Calculated properties

compound & space group & system & method & remark & result \\
\hline
r-BS & R-3m & - & PBEsol on HSE06 bands with spin–orbit coupling & - & electron mobility at 300 K (mean over directions) 151.1 cm²/(V s); electron mobility at 300 K (in the basal plane) 187.0 cm²/(V s); electron mobility at 300 K (along c) 79.39 cm²/(V s); hole mobility at 300 K (mean over directions) 169.3 cm²/(V s); hole mobility at 300 K (in the basal plane) 93.15 cm²/(V s) \\
CsScTe2 & R-3m & - & PBEsol on HSE06 bands with spin–orbit coupling & - & electron mobility at 300 K (mean over directions) 37.41 cm²/(V s); electron mobility at 300 K (in the basal plane) 41.23 cm²/(V s); electron mobility at 300 K (along c) 29.77 cm²/(V s); hole mobility at 300 K (mean over directions) 74.19 cm²/(V s); hole mobility at 300 K (in the basal plane) 103.1 cm²/(V s); hole mobility at 300 K (along c) 16.34 cm²/(V s) \\
rhombohedral MgZnO$_2$ & #160 & - & PBEsol on HSE06 bands with spin–orbit coupling & - & electron mobility at 300 K (mean over directions) 230.3 cm²/(V s); electron mobility at 300 K (in the basal plane) 231.2 cm²/(V s); electron mobility at 300 K (along c) 228.6 cm²/(V s) \\
tetragonal Al$_2$PBi & #122 & uniaxial strain ε = +1.5% along [001] & PBEsol on HSE06 bands with spin–orbit coupling & doubtful & electron mobility at 300 K (mean over directions) 447.3 cm²/(V s); electron mobility at 300 K (along the stress) 375.9 cm²/(V s); electron mobility at 300 K (across the stress, on average) 482.9 cm²/(V s); hole mobility at 300 K (mean over directions) 191.4 cm²/(V s); hole mobility at 300 K (across the stress, on average) 160.2 cm²/(V s) \\
cubic ScAuGe & #216 & - & PBEsol on HSE06 bands with spin–orbit coupling & - & electron mobility at 300 K (mean over directions) 197.2 cm²/(V s); hole mobility at 300 K (mean over directions) 758.2 cm²/(V s) \\
2H-MoTe2 & P63/mmc & +2.25% uniaxial strain along [1-100] & PBEsol on HSE06 bands with spin–orbit coupling & - & electron mobility at 300 K (mean over directions) 171.8 cm²/(V s); electron mobility at 300 K (along the stress) 130.2 cm²/(V s); electron mobility at 300 K (across the stress, on average) 192.7 cm²/(V s); hole mobility at 300 K (mean over directions) 84.72 cm²/(V s); hole mobility at 300 K (along the stress) 121.0 cm²/(V s); hole mobility at 300 K (across the stress, on average) 66.60 cm²/(V s) \\
tetragonal InAl$_2$P$_2$Bi & #119 & - & PBEsol on HSE06 bands with spin–orbit coupling & - & electron mobility at 300 K (mean over directions) 2712 cm²/(V s); electron mobility at 300 K (in the basal plane) 3005 cm²/(V s); electron mobility at 300 K (along c) 2126 cm²/(V s); hole mobility at 300 K (mean over directions) 1390 cm²/(V s); hole mobility at 300 K (in the basal plane) 1845 cm²/(V s); hole mobility at 300 K (along c) 480.0 cm²/(V s) \\
InGa3N4 & P-4m2 & +0.75% uniaxial strain along [100] & PBEsol on HSE06 bands with spin–orbit coupling & - & electron mobility at 300 K (mean over directions) 1888 cm²/(V s); electron mobility at 300 K (along the stress) 1891 cm²/(V s); electron mobility at 300 K (across the stress, on average) 1886 cm²/(V s); hole mobility at 300 K (mean over directions) 75.59 cm²/(V s); hole mobility at 300 K (along the stress) 35.29 cm²/(V s); hole mobility at 300 K (across the stress, on average) 95.74 cm²/(V s) \\